Computed values

a C dangling bond (backed by three Si, a C adatom over a second-layer C) with N in place of the C near the interface of SiO2 on the polar faces of 4H-SiC, 0.4 Å into the amorphous SiO2 from interface 1, the Si face, (0001), of 4H-SiC against SiO2 / HSE06 (remark: one site in one model; includes a wider rearrangement of the stack; not checked against measurements) / passivation reaction energy (negative if exothermic) exchanging atoms with N2 molecules and graphite (Fermi level at mid-gap of 4H-SiC) -0.45 eV